When C10H18AgN3O6 (P-1) is calculated with r²SCAN+rVV10, the ratio of bulk to shear moduli (K/G) is 2.62, the longitudinal speed of sound is 3.80 km/s, the sound velocity vT (shear mode) is 1.91 km/s, the average elastic wave velocity vm is 2.14 km/s, the θ_Debye is 310 K and the minimal lattice thermal conductivity (k_min) is 1.0 W/m-K.

We ran r²SCAN on Ga5ZnCo6 (Cmmm) (remark: metallic, and in good metals electrons carry most of the heat) and found that its ratio of bulk to shear moduli (K/G) is 1.71, its longitudinal speed of sound is 5.69 km/s, its sound velocity vT (shear mode) is 3.26 km/s, its average elastic wave velocity vm is 3.62 km/s, its θ_Debye is 475 K and its minimal lattice thermal conductivity (k_min) is 1.3 W/m-K.

We ran r²SCAN on Zr2MnAg (P4/mmm) (remark: metallic, and in good metals electrons carry most of the heat) and found that its ratio of bulk to shear moduli (K/G) is 2.25, its longitudinal speed of sound is 4.51 km/s, its sound velocity vT (shear mode) is 2.38 km/s, its average elastic wave velocity vm is 2.67 km/s, its θ_Debye is 295 K and its minimal lattice thermal conductivity (k_min) is 0.72 W/m-K.

We ran r²SCAN on Ta2Sr6O11 (P1) and found that its ratio of bulk to shear moduli (K/G) is 1.99, its longitudinal speed of sound is 5.27 km/s, its sound velocity vT (shear mode) is 2.89 km/s, its average elastic wave velocity vm is 3.22 km/s, its θ_Debye is 385 K and its minimal lattice thermal conductivity (k_min) is 0.99 W/m-K.

When TlNaF4 (P3121) is calculated with r²SCAN, the ratio of bulk to shear moduli (K/G) is 2.47, the longitudinal speed of sound is 4.01 km/s, the sound velocity vT (shear mode) is 2.05 km/s, the average elastic wave velocity vm is 2.30 km/s, the θ_Debye is 290 K and the minimal lattice thermal conductivity (k_min) is 0.81 W/m-K.

When Co3Ir5 (C2/c) is calculated with r²SCAN (remark: metallic, and in good metals electrons carry most of the heat), the ratio of bulk to shear moduli (K/G) is 2.15, the longitudinal speed of sound is 5.16 km/s, the sound velocity vT (shear mode) is 2.76 km/s, the average elastic wave velocity vm is 3.09 km/s, the θ_Debye is 389 K and the minimal lattice thermal conductivity (k_min) is 1.1 W/m-K.

When Ni7Fe5 (C2/m) is calculated with r²SCAN (remark: metallic, and in good metals electrons carry most of the heat), the ratio of bulk to shear moduli (K/G) is 2.62, the longitudinal speed of sound is 5.86 km/s, the sound velocity vT (shear mode) is 2.95 km/s, the average elastic wave velocity vm is 3.30 km/s, the θ_Debye is 441 K and the minimal lattice thermal conductivity (k_min) is 1.3 W/m-K.

We ran r²SCAN on Ta4Nb3Au (Pmmm) (remark: metallic, and in good metals electrons carry most of the heat) and found that its ratio of bulk to shear moduli (K/G) is 3.08, its longitudinal speed of sound is 4.50 km/s, its sound velocity vT (shear mode) is 2.14 km/s, its average elastic wave velocity vm is 2.41 km/s, its θ_Debye is 275 K and its minimal lattice thermal conductivity (k_min) is 0.72 W/m-K.

We ran r²SCAN+U on Ni2Fe3TiP6O24 (R3) (remark: metallic, and in good metals electrons carry most of the heat) and found that its ratio of bulk to shear moduli (K/G) is 2.36, its longitudinal speed of sound is 7.70 km/s, its sound velocity vT (shear mode) is 4.01 km/s, its average elastic wave velocity vm is 4.48 km/s, its θ_Debye is 584 K and its minimal lattice thermal conductivity (k_min) is 1.7 W/m-K.

We ran r²SCAN+rVV10 on GeSe2 (Fdd2) and found that its ratio of bulk to shear moduli (K/G) is 1.64, its longitudinal speed of sound is 2.94 km/s, its sound velocity vT (shear mode) is 1.70 km/s, its average elastic wave velocity vm is 1.89 km/s, its θ_Debye is 183 K and its minimal lattice thermal conductivity (k_min) is 0.37 W/m-K.

When NbTi5C5 (C2/m) is calculated with r²SCAN (remark: metallic, and in good metals electrons carry most of the heat), the ratio of bulk to shear moduli (K/G) is 1.41, the longitudinal speed of sound is 9.34 km/s, the sound velocity vT (shear mode) is 5.64 km/s, the average elastic wave velocity vm is 6.24 km/s, the θ_Debye is 828 K and the minimal lattice thermal conductivity (k_min) is 2.3 W/m-K.

We ran r²SCAN on Rb4H4Te2O10·10H2O (P-1) and found that its ratio of bulk to shear moduli (K/G) is 2.66, its longitudinal speed of sound is 3.82 km/s, its sound velocity vT (shear mode) is 1.91 km/s, its average elastic wave velocity vm is 2.14 km/s, its θ_Debye is 291 K and its minimal lattice thermal conductivity (k_min) is 0.88 W/m-K.

When Pt4HfMgSi2 (Amm2) is calculated with r²SCAN (remark: metallic, and in good metals electrons carry most of the heat), the ratio of bulk to shear moduli (K/G) is 2.79, the longitudinal speed of sound is 4.56 km/s, the sound velocity vT (shear mode) is 2.24 km/s, the average elastic wave velocity vm is 2.52 km/s, the θ_Debye is 299 K and the minimal lattice thermal conductivity (k_min) is 0.80 W/m-K.

We ran r²SCAN on double perovskite NbLuCa2O6 and found that its ratio of bulk to shear moduli (K/G) is 1.78, its longitudinal speed of sound is 6.91 km/s, its sound velocity vT (shear mode) is 3.91 km/s, its average elastic wave velocity vm is 4.35 km/s, its θ_Debye is 554 K and its minimal lattice thermal conductivity (k_min) is 1.5 W/m-K.

When Al4Ga2Zn (R-3m) is calculated with r²SCAN (remark: metallic, and in good metals electrons carry most of the heat), the ratio of bulk to shear moduli (K/G) is 3.76, the longitudinal speed of sound is 4.87 km/s, the sound velocity vT (shear mode) is 2.16 km/s, the average elastic wave velocity vm is 2.44 km/s, the θ_Debye is 288 K and the minimal lattice thermal conductivity (k_min) is 0.80 W/m-K.

When C14H18O3 (P1) is calculated with r²SCAN+rVV10, the ratio of bulk to shear moduli (K/G) is 1.86, the longitudinal speed of sound is 3.72 km/s, the sound velocity vT (shear mode) is 2.08 km/s, the average elastic wave velocity vm is 2.32 km/s, the θ_Debye is 340 K and the minimal lattice thermal conductivity (k_min) is 1.1 W/m-K.

When Co28Al (I-43m) is calculated with r²SCAN (remark: metallic, and in good metals electrons carry most of the heat), the ratio of bulk to shear moduli (K/G) is 3.14, the longitudinal speed of sound is 5.92 km/s, the sound velocity vT (shear mode) is 2.80 km/s, the average elastic wave velocity vm is 3.15 km/s, the θ_Debye is 423 K and the minimal lattice thermal conductivity (k_min) is 1.3 W/m-K.

We ran r²SCAN+rVV10 on FeLaP (P4/nmm) (remark: metallic, and in good metals electrons carry most of the heat) and found that its ratio of bulk to shear moduli (K/G) is 1.11, its longitudinal speed of sound is 3.98 km/s, its sound velocity vT (shear mode) is 2.54 km/s, its average elastic wave velocity vm is 2.80 km/s, its θ_Debye is 305 K and its minimal lattice thermal conductivity (k_min) is 0.68 W/m-K.

When RhAuSn4 (P4/mmm) is calculated with r²SCAN (remark: metallic, and in good metals electrons carry most of the heat), the ratio of bulk to shear moduli (K/G) is 3.85, the longitudinal speed of sound is 3.65 km/s, the sound velocity vT (shear mode) is 1.60 km/s, the average elastic wave velocity vm is 1.81 km/s, the θ_Debye is 189 K and the minimal lattice thermal conductivity (k_min) is 0.47 W/m-K.

We ran r²SCAN on LuOHSe (P21/m) and found that its ratio of bulk to shear moduli (K/G) is 2.23, its longitudinal speed of sound is 4.03 km/s, its sound velocity vT (shear mode) is 2.13 km/s, its average elastic wave velocity vm is 2.39 km/s, its θ_Debye is 283 K and its minimal lattice thermal conductivity (k_min) is 0.73 W/m-K.

We ran r²SCAN+U on W2BaO6 (C2/m) and found that its ratio of bulk to shear moduli (K/G) is 2.81, its longitudinal speed of sound is 4.34 km/s, its sound velocity vT (shear mode) is 2.14 km/s, its average elastic wave velocity vm is 2.40 km/s, its θ_Debye is 285 K and its minimal lattice thermal conductivity (k_min) is 0.77 W/m-K.

We ran r²SCAN on Al2Ni13 (P-1) (remark: metallic, and in good metals electrons carry most of the heat) and found that its ratio of bulk to shear moduli (K/G) is 2.11, its longitudinal speed of sound is 6.29 km/s, its sound velocity vT (shear mode) is 3.39 km/s, its average elastic wave velocity vm is 3.78 km/s, its θ_Debye is 510 K and its minimal lattice thermal conductivity (k_min) is 1.5 W/m-K.

We ran r²SCAN on MnWNb6 (I4/mmm) (remark: metallic, and in good metals electrons carry most of the heat) and found that its ratio of bulk to shear moduli (K/G) is 3.19, its longitudinal speed of sound is 4.97 km/s, its sound velocity vT (shear mode) is 2.34 km/s, its average elastic wave velocity vm is 2.63 km/s, its θ_Debye is 304 K and its minimal lattice thermal conductivity (k_min) is 0.81 W/m-K.

We ran r²SCAN on Pd8Fe2Mg (C2/m) (remark: metallic, and in good metals electrons carry most of the heat) and found that its ratio of bulk to shear moduli (K/G) is 2.96, its longitudinal speed of sound is 4.80 km/s, its sound velocity vT (shear mode) is 2.32 km/s, its average elastic wave velocity vm is 2.60 km/s, its θ_Debye is 316 K and its minimal lattice thermal conductivity (k_min) is 0.88 W/m-K.

When Mn4CuZnN2 (Amm2) is calculated with r²SCAN (remark: metallic, and in good metals electrons carry most of the heat), the ratio of bulk to shear moduli (K/G) is 1.34, the longitudinal speed of sound is 5.74 km/s, the sound velocity vT (shear mode) is 3.51 km/s, the average elastic wave velocity vm is 3.88 km/s, the θ_Debye is 510 K and the minimal lattice thermal conductivity (k_min) is 1.4 W/m-K.

When Pt4ScCa2Ge3 (P-4m2) is calculated with r²SCAN (remark: metallic, and in good metals electrons carry most of the heat), the ratio of bulk to shear moduli (K/G) is 4.99, the longitudinal speed of sound is 3.72 km/s, the sound velocity vT (shear mode) is 1.48 km/s, the average elastic wave velocity vm is 1.67 km/s, the θ_Debye is 186 K and the minimal lattice thermal conductivity (k_min) is 0.52 W/m-K.

We ran r²SCAN on Ru3Sc3SiP2 (P-62m) (remark: metallic, and in good metals electrons carry most of the heat) and found that its ratio of bulk to shear moduli (K/G) is 1.70, its longitudinal speed of sound is 7.08 km/s, its sound velocity vT (shear mode) is 4.06 km/s, its average elastic wave velocity vm is 4.51 km/s, its θ_Debye is 544 K and its minimal lattice thermal conductivity (k_min) is 1.4 W/m-K.

When Zr2ON2 (P1) is calculated with r²SCAN, the ratio of bulk to shear moduli (K/G) is 2.14, the longitudinal speed of sound is 7.74 km/s, the sound velocity vT (shear mode) is 4.15 km/s, the average elastic wave velocity vm is 4.64 km/s, the θ_Debye is 587 K and the minimal lattice thermal conductivity (k_min) is 1.6 W/m-K.

When Cr7Mo6 (R-3m) is calculated with r²SCAN (remark: metallic, and in good metals electrons carry most of the heat), the ratio of bulk to shear moduli (K/G) is 3.51, the longitudinal speed of sound is 6.49 km/s, the sound velocity vT (shear mode) is 2.95 km/s, the average elastic wave velocity vm is 3.33 km/s, the θ_Debye is 416 K and the minimal lattice thermal conductivity (k_min) is 1.2 W/m-K.

When Sr3Ga2S6 (C2/c) is calculated with r²SCAN, the ratio of bulk to shear moduli (K/G) is 1.86, the longitudinal speed of sound is 4.33 km/s, the sound velocity vT (shear mode) is 2.42 km/s, the average elastic wave velocity vm is 2.70 km/s, the θ_Debye is 275 K and the minimal lattice thermal conductivity (k_min) is 0.60 W/m-K.

We ran r²SCAN+rVV10 on AlTe (C2/m) and found that its ratio of bulk to shear moduli (K/G) is 1.69, its longitudinal speed of sound is 3.08 km/s, its sound velocity vT (shear mode) is 1.77 km/s, its average elastic wave velocity vm is 1.97 km/s, its θ_Debye is 186 K and its minimal lattice thermal conductivity (k_min) is 0.37 W/m-K.

We ran r²SCAN on Cd2Na2TeO6 (C2/m) and found that its ratio of bulk to shear moduli (K/G) is 2.06, its longitudinal speed of sound is 4.52 km/s, its sound velocity vT (shear mode) is 2.46 km/s, its average elastic wave velocity vm is 2.74 km/s, its θ_Debye is 341 K and its minimal lattice thermal conductivity (k_min) is 0.92 W/m-K.